Simulation summary

r²SCAN predicts that a neutral nitrogen vacancy defect (site 1 of 2) in Al5N2P2As [R3m] (30-site supercell, all Δμ = 0 relative to the elemental phases) (remark: doubtful: it includes the strain energy of another functional's geometry) has a formation energy E_f of 3.56 eV.